PBEsol on HSE06 geometries predicts that interstitial H next to interstitial O in monoclinic ZrO2 in P21/c (charge 0, spin 1/2, about C1 symmetry, nucleus: H with 1 O at 0.97 Å and 1 Zr at 2.54 Å, part of the defect, 2.31 Å from the atom with the most spin) (remark: this charge is never the stable one) has a ¹H isotropic hyperfine coupling constant of -16.1 MHz, a ¹H dipolar hyperfine coupling T (A∥ = a_iso + 2T) of 13.7 MHz and an integrated spin magnetization in the atom's Voronoi volume of 0.006 electrons.

r2SCAN on HSE06 geometries predicts that Ge on Si's site next to interstitial H in 4H-SiC in P63mc (4H polytype, charge 0, spin 1/2, on the quasi-cubic site of Si, about Cs symmetry, nucleus: H with 3 Si at 1.93 to 1.95 Å and 3 C at 2.09 to 2.12 Å, part of the defect and with the most spin) (remark: this charge is never the stable one) has a ¹H isotropic hyperfine coupling constant of 1066 MHz, a ¹H dipolar hyperfine coupling T (A∥ = a_iso + 2T) of -0.47 MHz and an integrated spin magnetization in the atom's Voronoi volume of 0.470 electrons.

HSE06 gives a H–Mg defect pair (H_i–Mg_Si) in β-trisilicon tetranitride (charge 0, spin 1/2, about Cs symmetry, nucleus: H with 1 N at 1.03 Å and 1 Mg at 2.12 Å, part of the defect, 3.75 Å from the atom with the most spin) a ¹H isotropic hyperfine coupling constant of -0.02 MHz, a ¹H dipolar hyperfine coupling T (A∥ = a_iso + 2T) of 1.09 MHz and an integrated spin magnetization in the atom's Voronoi volume of 0.000 electrons.

PBEsol on HSE06 geometries gives a H–F defect pair (H_i–F_i) in monoclinic hafnium(IV) oxide in P2_1/c (charge -1, spin 1/2, about C1 symmetry, nucleus: H with 1 O at 0.97 Å and 1 Hf at 2.42 Å, part of the defect, 2.42 Å from the atom with the most spin) (remark: this charge is never the stable one) a ¹H isotropic hyperfine coupling constant of 9.89 MHz, a ¹H dipolar hyperfine coupling T (A∥ = a_iso + 2T) of 1.54 MHz and an integrated spin magnetization in the atom's Voronoi volume of 0.013 electrons.

PBEsol on HSE06 geometries predicts that Al on Si's site next to interstitial H in Si2N2O in Cmc21 (charge -1, spin 1/2, about C1 symmetry, nucleus: H with 2 O at 2.39 to 2.46 Å and 2 N at 2.46 to 2.55 Å, part of the defect and with the most spin) (remark: this charge is never the stable one) has a ¹H isotropic hyperfine coupling constant of 1302 MHz, a ¹H dipolar hyperfine coupling T (A∥ = a_iso + 2T) of -0.85 MHz and an integrated spin magnetization in the atom's Voronoi volume of 0.811 electrons.

r2SCAN on HSE06 geometries gives a H–Hf defect pair (H_i–Hf_Si) in α-quartz silicon(IV) oxide (charge 0, spin 1/2, about C1 symmetry, nucleus: H with 6 O at 2.30 to 2.53 Å and 1 Hf at 2.34 Å, part of the defect and with the most spin) (remark: this charge is never the stable one) a ¹H isotropic hyperfine coupling constant of 1394 MHz, a ¹H dipolar hyperfine coupling T (A∥ = a_iso + 2T) of 5.01 MHz and an integrated spin magnetization in the atom's Voronoi volume of 0.793 electrons.

r2SCAN on HSE06 geometries predicts that a H–F defect pair (H_i–F_O) in α-aluminum(III) oxide (charge +1, spin 1/2, about C1 symmetry, nucleus: H with 2 Al at 1.93 to 2.02 Å, 5 O at 1.99 to 2.06 Å and 1 F at 2.01 Å, part of the defect and with the most spin) (remark: this charge is never the stable one) has a ¹H isotropic hyperfine coupling constant of 1426 MHz, a ¹H dipolar hyperfine coupling T (A∥ = a_iso + 2T) of 8.35 MHz and an integrated spin magnetization in the atom's Voronoi volume of 0.657 electrons.

r2SCAN on HSE06 geometries predicts that a vacancy of Ga next to interstitial H in InGaZnO4 in P2/m (Ga and Zn ordered in rows, charge -1, spin 1/2, about C1 symmetry, nucleus: H with 1 O at 0.98 Å, part of the defect, 2.71 Å from the atom with the most spin) (remark: this charge is never the stable one) has a ¹H isotropic hyperfine coupling constant of 0.10 MHz, a ¹H dipolar hyperfine coupling T (A∥ = a_iso + 2T) of 2.31 MHz and an integrated spin magnetization in the atom's Voronoi volume of -0.002 electrons.

r2SCAN on HSE06 geometries gives a H–F defect pair (H_i–F_O) in hafnium zirconate in Pc (polar orthorhombic phase, Hf and Zr in alternate (001) planes, charge +1, spin 1/2, on the O site with 1 Hf and 2 Zr at a mean 2.11 Å, about C1 symmetry, nucleus: H with 1 O at 0.97 Å, 1 Zr at 2.44 Å and 1 Hf at 2.47 Å, part of the defect, 4.82 Å from the atom with the most spin) (remark: this charge is never the stable one) a ¹H isotropic hyperfine coupling constant of 0.09 MHz, a ¹H dipolar hyperfine coupling T (A∥ = a_iso + 2T) of 0.51 MHz and an integrated spin magnetization in the atom's Voronoi volume of 0.000 electrons.

DD-PBE0 on HSE06 geometries predicts that a H–Fe defect pair (H_i–Fe_i) in diamond cubic elemental silicon (charge +1, spin 1, about Cs symmetry, nucleus: H with 2 Si at 1.64 to 1.72 Å, part of the defect, 3.09 Å from the atom with the most spin) has a ¹H isotropic hyperfine coupling constant of -44.9 MHz, a ¹H dipolar hyperfine coupling T (A∥ = a_iso + 2T) of 2.52 MHz and an integrated spin magnetization in the atom's Voronoi volume of -0.043 electrons.

HSE06 gives a H–Mg defect pair (H_i–Mg_Ga) in beta-gallium sesquioxide (charge +1, spin 1/2, on the Ga site with 6 O at a mean 2.00 Å, about C1 symmetry, nucleus: H with 1 O at 0.98 Å, part of the defect, 3.62 Å from the atom with the most spin) a ¹H isotropic hyperfine coupling constant of -0.04 MHz, a ¹H dipolar hyperfine coupling T (A∥ = a_iso + 2T) of 1.40 MHz and an integrated spin magnetization in the atom's Voronoi volume of 0.000 electrons.

r2SCAN on HSE06 geometries gives a H–C defect pair (H_i–C_N) in 2H-aluminium nitride (charge -1, spin 1/2, about Cs symmetry, nucleus: H with 1 C at 1.76 Å and 1 Al at 1.80 Å, part of the defect and with the most spin) (remark: this charge is never the stable one) a ¹H isotropic hyperfine coupling constant of 721 MHz, a ¹H dipolar hyperfine coupling T (A∥ = a_iso + 2T) of 6.50 MHz and an integrated spin magnetization in the atom's Voronoi volume of 0.389 electrons.